First-principles data

Q: What does RPBE on rescaled PBEsol geometries give for brittle cleavage along a (0001) sheet of Zr solutes occupying Co lattice sites in hexagonal Co (space group P63/mmc, #194) (4.78 Zr atoms/nm² (1 per 4 primitive surface cells), charge-neutral supercell, cleaved between atomic layers 1.98 Å apart) (remark: not checked against measurements)?
A: The W_sep(with Zr) − W_sep(pure) per Zr atom for rigid cleavage is -0.32 eV, the maximum traction under rigid separation (estimated at the PBEsol peak-traction opening) is 25.9 GPa and the relative change in cohesive strength vs. the pure crystal (estimated at the separation where the PBEsol traction peaks) is -10.3 %.